TmAcWO6 (P312), O vacancy by r2SCAN with HSE06 band edges (remark: further charges may be stable) -> ZPL (h⁺ capture at q = +1) 3.48 eV, Franck-Condon shift dFC for capture of a hole by a center of charge +1 1.36 eV, mean phonon energy of the q → q + 1 hole-capture transition with q = +1 54 meV, S (Huang–Rhys, lower bound) for h⁺ capture at q = +1 25.2, crossing-point barrier for nonradiative multiphonon hole capture by the center in charge state +1 0.82 eV, peak photon energy emitted if hole capture by the +1 charge state is radiative 2.12 eV
Hf2(CN2)N2 (P-3m1), N vacancy, 2d site at fractional coordinates 1/3, 2/3, 0.61, in equilibrium with the competing phases the host would decompose into by r2SCAN with HSE06 band edges (remark: further charges may be stable) -> defect formation energy of the -3 charge state for EF at the valence band edge 14.10 eV
2H-molybdenum disulfide, O–W complex (O_S–W_Mo) by HSE06 hybrid DFT (remark: shallow levels aren't counted) -> stable charge state for all Fermi levels in the gap 0 e
β-vanadium pentoxide, (001) surface plane, terminated by a half layer of O, with O beneath, from the bulk band edges by r2SCAN+rVV10 -> EA 7.25 eV [experimental value: V2O5 (Pmmn): electron affinity = 6.46 eV]
InSbSe (Pm), Sb vacancy, 1a (0.2, 0, 0.39) by r2SCAN+rVV10 with HSE06 band edges -> E_ZPL (electron capture, initial charge 0) 0.72 eV, E_rel (e⁻ capture at q = 0) 0.21 eV, luminescence band maximum for radiative capture of an electron by the defect with charge 0 0.51 eV, PL FWHM (300 K, electron capture, initial charge 0) 0.25 eV
MgPd4Au3 (I4/mmm), (101) surface plane, Pd-terminated, with Au and Pd beneath by r2SCAN meta-GGA -> work function 5.02 eV
aluminum nitride, H–H complex (H_i–H_i) by HSE06 hybrid DFT -> metastable (2+/+) charge transition level above the VBM 4.39 eV, metastable (2+/+) charge transition level below the CBM 1.21 eV, metastable (+/0) charge transition level above the VBM 0.20 eV, metastable donor ionization energy (+/0) 5.40 eV, metastable acceptor ionization energy (0/−) 5.56 eV, metastable (0/−) charge transition level below the CBM 0.04 eV
Sc4RuPt3 (P4/mmm), (100) surface plane, terminated by a half layer of Sc, with RuPt3 beneath by r2SCAN meta-GGA -> surface energy 2.10 J m-2
MgHf2O5 (Cmcm), self-trapped electron by r2SCAN meta-GGA -> EST 0.32 eV, energy level below the conduction band minimum 1.22 eV, lattice deformation energy 0.90 eV
MgO (Fm-3m), vacancy of Mg next to a vacancy of O by HSE06 hybrid DFT -> (+/0) charge transition level above the VBM 0.46 eV, donor ionization energy (+/0) 6.08 eV, acceptor ionization energy (0/−) 3.81 eV, (0/−) charge transition level below the CBM 2.73 eV, (−/2−) charge transition level above the VBM 5.01 eV, (−/2−) charge transition level below the CBM 1.53 eV
Ca2NiPtO6 (C2/m), (20-1) surface, ending in half a plane of Ni over 2 O by r2SCAN meta-GGA -> surface energy 1.44 J m-2
silicon nitride, migration of the Br interstitial, β-phase, charge state +1 by HSE06 hybrid DFT (remark: this method missed its lab check) -> [0 0 1] migration barrier 0.40 eV